Calculated properties

Q: What does r²SCAN give for the (10-10) surface of SrMg5P4 (P-3m1) (ending in half a plane of SrMg over Mg2P2)?
A: The azimuthally averaged tensile surface stress is -0.8 N/m.

Task: estimate the r²SCAN result for the (011) surface of Ca2Ir2In (Immm) (ending in half a plane of In over CaIr).
Answer: azimuthally averaged tensile surface stress 0.7 N/m

Task: estimate the r²SCAN result for the (010) surface plane of Bi₂O₂S (bismuth oxysulphide) (No. 58) (half a layer of S termination above Bi).
Answer: azimuthally averaged tensile surface stress -0.1 N/m

Q: What does r²SCAN give for NiIr(112) (No. 141) (NiIr termination above NiIr)?
A: The azimuthally averaged tensile surface stress is 3.3 N/m.

Task: estimate the r²SCAN result for ordered W₀.₂₅Mo₀.₇₅(110) (No. 123) (WMo₃ termination above WMo₃).
Answer: azimuthally averaged tensile surface stress 3.5 N/m

Q: What does r²SCAN give for the (100) surface of U2Co2In (P4/mbm) (ending in U over Co)?
A: The azimuthally averaged tensile surface stress is 0.6 N/m.

Q: What does r²SCAN give for shandite Ni₃Pb₂S₂(011̄2) (half a layer of NiPb₂ termination above S)?
A: The azimuthally averaged tensile surface stress is 0.9 N/m.

Task: estimate the r²SCAN result for the (110) surface of Fe3PtN (Pm-3m) (ending in half a plane of Fe over FePtN).
Answer: azimuthally averaged tensile surface stress 0.6 N/m

Task: estimate the r²SCAN result for the (110) surface of antiperovskite Mn3PdN (Pm-3m) (ending in half a plane of Mn over MnPdN).
Answer: azimuthally averaged tensile surface stress 0.9 N/m

Q: What does r²SCAN give for the (010) surface plane of BiCd₂O₂(AsO₄) (No. 36) (2 O termination above OAs)?
A: The azimuthally averaged tensile surface stress is 0.7 N/m.

Task: estimate the r²SCAN result for the (110) surface of Y2ZrS5 (Pnma) (ending in S over 2 S).
Answer: azimuthally averaged tensile surface stress 1.4 N/m

Q: What does r²SCAN give for TiTa₃Nb(100) (No. 12) (TaNb termination above TiTa)?
A: The azimuthally averaged tensile surface stress is 1.7 N/m.

Q: What does r²SCAN give for Sr₃In₂Ge(021) (No. 63) (Sr termination above SrGe and In)?
A: The azimuthally averaged tensile surface stress is 0.3 N/m.

Q: What does r²SCAN give for La₂Ni₄GaP₃(112) (No. 115) (NiP termination above La₂Ni₂GaP)?
A: The azimuthally averaged tensile surface stress is 1.0 N/m.

Task: estimate the r2SCAN+rVV10 result for Sr₃InP₃(100) (No. 62) (P termination above Sr).
Answer: azimuthally averaged tensile surface stress 0.7 N/m

Task: estimate the r²SCAN result for Bi₃ScO₆(112̄0) (No. 148) (Bi termination above O).
Answer: azimuthally averaged tensile surface stress 0.2 N/m

Task: estimate the r²SCAN result for the (010) surface of Sr2IrSi3 (Fmmm) (ending in half a plane of Sr over IrSi3).
Answer: azimuthally averaged tensile surface stress 0.2 N/m

Q: What does r²SCAN give for the (121) surface of MgZn3Ga2 (Immm) (ending in Zn over Zn and 2 Ga)?
A: The azimuthally averaged tensile surface stress is 1.5 N/m.

Task: estimate the r²SCAN result for Gd₅Fe₂B₆(0001) (No. 166) (half a layer of Gd termination above 2 Gd).
Answer: azimuthally averaged tensile surface stress 1.0 N/m

Task: estimate the r²SCAN result for the (100) surface of TaSiAs (P4/nmm) (ending in half a plane of TaSiAs over TaSiAs).
Answer: azimuthally averaged tensile surface stress 1.6 N/m

Q: What does r²SCAN give for anti-CdI2-type ditantalum carbide(101̄0) (Ta termination above C)?
A: The azimuthally averaged tensile surface stress is 2.9 N/m.

Task: estimate the r²SCAN result for Y₂Ru₃Ir(101̄1) (No. 194) (half a layer of Ir termination above YRu).
Answer: azimuthally averaged tensile surface stress 2.6 N/m

Q: What does r²SCAN give for the (201̄) surface plane of K₂PaF₇ (potassium heptafluoroprotactinate(V)) (No. 15) (half a layer of F termination above F)?
A: The azimuthally averaged tensile surface stress is 0.5 N/m.

Task: estimate the r²SCAN result for the (001) surface of LaCu2O4 (I41/a) (ending in half a plane of Cu over 2 O).
Answer: azimuthally averaged tensile surface stress 1.2 N/m